Simulation summary

## IrH(CO)₄* → Ir(CO)₄* + H* on Ir(111) precovered with 5.8 NH/nm², 1.03 nm² cell
RPBE//rev-vdW-DF2 results
remark: the layer rearranges into a higher form than its reference, and a lower one may exist; the clean surface's value is doubtful
difference in gas-referenced transition-state energy between the covered and clean surfaces (covered − clean): 1.02 eV

## HCOOH(ads) → HCO(ads) + OH(ads) on Rh(111) at an acac precoverage of 1.9 nm⁻², 1.57 nm² cell, acac: acetylacetonate
RPBE//rev-vdW-DF2 results
remark: the clean surface's value is doubtful; the clean surface's cell may differ in width
difference in gas-referenced transition-state energy between the covered and clean surfaces (covered − clean): 0.04 eV

## (CH₃)₂NNH₂(ads) → N(CH₃)₂(ads) + NH₂(ads) on Ru(0001) at an acac precoverage of 2.5 nm⁻², 1.59 nm² cell, acac: acetylacetonate
rev-vdW-DF2 results
remark: this method missed its lab check on clean surfaces' barriers; the clean surface's cell may differ in width
difference in gas-referenced transition-state energy between the covered and clean surfaces (covered − clean): 0.86 eV

## the reaction HCOOH* → HCO* + OH* on Mo(110) precovered with 2.3 (EtCp) per nm², 1.75 nm² cell
rev-vdW-DF2 results
remark: this method missed its lab check on clean surfaces' barriers; the clean surface's cell may differ in width
difference in gas-referenced transition-state energy between the covered and clean surfaces (covered − clean): 0.32 eV